At the PBE0@PBE level, TaNbO5 in P21/m (-4.5% biaxial strain in the (001) plane) shows a computed energy gap of 4.27 eV.